Compound  System  Theory  Remark  Result
reaction Al(CH3CH(CH2)CH3)2* + ZrCp2Cl2* → Al(CH3CH(CH2)CH3)2Cl* + ZrCp2Cl* on Al-terminated D023-ZrAl3(110)  -  RPBE//rev-vdW-DF2  this method puts whole depositions too far uphill  energy of reaction with all species adsorbed separately -0.06 eV
β-Si3N4(0001) with 6.0 NH2 and 6.0 NH per nm²  etch step (*N)2(*NH)Si(OCH3) + HCl(g) → (*N)2(*NH)SiCl + CH3OH(g) (HCl replacing OCH3), 1.50 nm² cell  HSE06-D3(BJ)//r2SCAN+rVV10  not checked against measurements  overall reaction energy (isolated reactants to isolated products) -0.01 eV; energy change on forming the adsorbed products from the separated reactants -0.37 eV; E_des of the gaseous product 0.36 eV
reaction Mo((CH3)3CN)2(NH3)* → Mo((CH3)3CNH)((CH3)3CN)(NH2)* on Mo/N-terminated β-Mo2N(001)  -  r2SCAN+rVV10//rev-vdW-DF2  this method puts whole depositions too far uphill; the program warned about an electronic state  energy of reaction with all species adsorbed separately -0.63 eV
HCHO* → CH2* + O* on Ru(0001) precovered with 2.9 CH2CHCH2/nm²  1.02 nm² cell  rev-vdW-DF2  not checked against measurements  energy of reaction with all species adsorbed separately -1.01 eV
non-crystalline SrTiO3  reaction Ti-O + H2 → Ti-H + H-O of one molecule with one Ti-O bond, at one 1.84 Å bond picked for a low product, with the attacked Ti bonded to 5 O, and the leaving O to 1 Ti and 4 Sr at angles of 89°, 95°, 105° and 159° to the bond  r2SCAN on r2SCAN+rVV10 geometries  the same calculation in r2SCAN+rVV10 missed its lab check on reaction energies; a learned potential made the glass; other bonds change too; the search is unsure in glasses with a metal; reducing the cations instead may be far more favourable; the attacked bond doesn't fully break  overall reaction energy from the free gas molecule and guest-free glass to the product (negative if downhill) 0.22 eV
surface reaction CH3CH(CH3)NC(C)NCH(CH3)CH3_ads → CH3CH(CH3)NCC_ads + CH3CH(CH3)N_ads at the Co/Si-terminated (110) surface of CoSi2  -  r2SCAN+rVV10//rev-vdW-DF2  not checked against measurements  energy of reaction with all species adsorbed separately 0.14 eV
hydroxylated bixbyite In2O3(111), with 3.4 bridging OH per nm²  reaction OH* + HCOOH → O2CH* + H2O (surface group's replacement), 1.78 nm² cell  r2SCAN+rVV10  not checked against measurements; the product isn't quite the equation's  reaction energy ΔE, separated reactants → separated products -0.88 eV; pre-desorption reaction energy, from separated reactants to adsorbed products -1.63 eV; desorption energy of the volatile product 0.75 eV
decomposition of adsorbed SiH3Cl to adsorbed SiH2Cl and adsorbed H on silicon-terminated NbSi2(10-12) with 13.7 preadsorbed silicon atoms per square nanometer  1.53 nm² cell  optB88-vdW//rev-vdW-DF2  not checked against measurements; the surface itself rearranges; the layer has a lower arrangement that the search missed  energy of reaction with all species adsorbed separately -0.95 eV
reaction Si2H6* → SiH3SiH2* + H* on Si-terminated MnP-type RhSi(011) (axes b < a < c) precovered with 12.6 Si per nm²  1.58 nm² cell  rev-vdW-DF2  not checked against measurements; the search may have missed a lower arrangement of the layer  energy of reaction with all species adsorbed separately -0.78 eV
reaction SiCl3* → SiCl2* + Cl* on Ni-terminated δ-Ni2Si(100) (axes b < a < c) precovered with 5.7 SiCl per nm²  1.05 nm² cell  rev-vdW-DF2  not checked against measurements; the layer rearranges into a higher form than its reference, and a lower one may exist  energy of reaction with all species adsorbed separately -0.45 eV
H-transfer step from adsorbed CH3CHCHC to the Rh(100) surface, CH3CHCHC* → CH3CCHC* + H*  -  r2SCAN+rVV10//rev-vdW-DF2  not checked against measurements  energy of reaction with all species adsorbed separately 0.03 eV
bare AlN(10-10)  etch step (*F)(*NH)AlF2 → the surface without it + AlF3(g) (AlF3 leaving; once the site has reacted with 3 HF), 0.93 nm² cell  RPBE//r2SCAN+rVV10  not checked against measurements; it's only for a move to another site; the initial surface has a lower form  E(adsorbed products) − E(reactants), before desorption -1.19 eV
Si42C10O64 model of amorphous silicon oxycarbide containing 9 at.% carbon and no hydrogen  reaction Si-C + HBr → Si-Br + H-C of one molecule with one Si-C bond, at one 1.97 Å bond picked for a low product, with the attacked Si bonded to 3 O and 1 C, and the leaving C to 4 Si at angles of 100°, 110° and 111° to the bond  r2SCAN on r2SCAN+rVV10 geometries  the same calculation in r2SCAN+rVV10 missed its lab check on reaction energies; the glass is a bond-switching model  overall reaction energy from the free gas molecule and guest-free glass to the product (negative if downhill) -2.11 eV
surface reaction Hf(NH3)I_ads → HfI_ads + NH3_ads at the Hf/N-terminated (100) surface of HfN  -  rev-vdW-DF2  this method puts whole depositions too far uphill  energy of reaction with all species adsorbed separately 0.09 eV
reaction RuCl* + H* → Ru* + HCl* on Al/Ru-terminated RuAl(110)  -  r2SCAN+rVV10//rev-vdW-DF2  this method puts whole depositions too far uphill; the slab's lower magnetic state isn't used  energy of reaction with all species adsorbed separately 2.07 eV
AlCl2* → AlCl* + Cl* on P-precovered Al/Co-terminated CoAl(110) (5.5 P/nm²)  0.91 nm² cell  r2SCAN+rVV10//rev-vdW-DF2  this method puts whole depositions too far uphill; the energy of spin polarization is rev-vdW-DF2's; the program warned about an electronic state; the slab's lower magnetic state isn't used  energy of reaction with all species adsorbed separately 0.83 eV
hexacoordinate site on the (100) face of ScF3  ligand transfer F* + SiCl2(CH3)2 → Cl* + SiFCl(CH3)2, which hands Cl to a top Sc atom (originally bonded to 6 F), 1.62 nm² cell  r2SCAN+rVV10  not checked against measurements; other bonds change too  overall reaction energy, separated reactants to separated products -0.37 eV; energy of the adsorbed product state with respect to the separated reactants -1.39 eV; energy to desorb the gaseous product 1.03 eV
Cl abstraction by adsorbed Al(CH3CH(CH2)CH3)3 from CuCl* to form Al(CH3CH(CH2)CH3)3Cl* and Cu* over θ phase CuAl2(101) terminated by Al and Cu  -  RPBE//rev-vdW-DF2  this method puts whole depositions too far uphill  energy of reaction with all species adsorbed separately -0.20 eV
H loss from cyclo[C(CF3)CHC(CF3)OSiHO]* to the surface, giving cyclo[C(CF3)CHC(CF3)OSiO]* + H*, on Ir(111)  -  r2SCAN+rVV10//rev-vdW-DF2  not checked against measurements  energy of reaction with all species adsorbed separately 0.21 eV
Si(110):H (1 H per top Si)  etch step (*Si)(*SiH)2SiBr + Br2(g) → (*Si)(*SiH)SiBr2 + *SiHBr (Br2 breaking the Si-Si chain bond), 1.25 nm² cell  rev-vdW-DF2//r2SCAN+rVV10  not checked against measurements; a ligand bridges two atoms, which the equation doesn't show; other bonds change too  ΔE_rxn from isolated reactants to product 0.31 eV
SiO2 (amorphous, OH coverage 4.1 nm⁻²)  reaction O-H* + O-B(OEt)2* → (O)2B(OEt)* + EtOH (later ligand exchange; following O-H* + B(OEt)3 → O-B(OEt)2* + EtOH; the grafted B is bonded to one O of the surface), 1.45 nm² cell  r2SCAN+rVV10  not checked against measurements; one patch of a glass that a learned potential made  ΔE_rxn (to separated products) 1.04 eV; reaction energy to the bound products, pre-desorption 0.63 eV; energy of desorption of the volatile reaction product 0.42 eV
the reaction AlHF* → AlF* + H* on Pt(111)  -  RPBE//rev-vdW-DF2  this method puts whole depositions too far uphill  energy of reaction with all species adsorbed separately -1.37 eV
non-crystalline SnO2  reaction Sn-O + HCl → Sn-Cl + H-O of one molecule with one Sn-O bond, at one 2.05 Å bond picked as typical, with the attacked Sn bonded to 6 O, and the leaving O to 3 Sn at angles of 102° and 130° to the bond  PBE0-D3(BJ) on r2SCAN+rVV10 geometries  the same calculation in r2SCAN+rVV10 missed its lab check on reaction energies; a learned potential made the glass; other bonds change too; the search is unsure in glasses with a metal; the molecule falls apart with no barrier; includes a lasting rearrangement of the glass  overall reaction energy from the free gas molecule and guest-free glass to the product (negative if downhill) 1.70 eV
porous OSG (SiCOH) with CH3/Si = 2/3 (Si27C18O45H54 cell)  reaction Si-CH3 + CH3OH → Si-OCH3 + CH4 of one molecule with one Si-CH3 bond, at one 1.84 Å bond picked as typical, with the attacked Si bonded to 3 O and 1 C, and the leaving C to 3 H and 1 Si at angles of 111°, 111° and 111° to the bond  rev-vdW-DF2 on r2SCAN+rVV10 geometries  the same calculation in r2SCAN+rVV10 missed its lab check on reaction energies; the glass is a bond-switching model  reaction energy (relative to the gas-phase molecule and pristine glass, by-product in the gas phase, negative if exothermic) -1.12 eV